- HfSTe (space group #156), 2D sheet, 2L: rev-vdW-DF2 cleavage energy 0.40 J m⁻²